Calculated properties

| Formula | Symmetry | Functional | Energy of mixing from BaC2 and SrC2 in the C2/c structure [meV/atom] |
|---|---|---|---|
| Ba3SrC8 | C2 | LDA | 3.376 |
| BaSrC4 | P-1, No. 2 | LDA | -0.069 |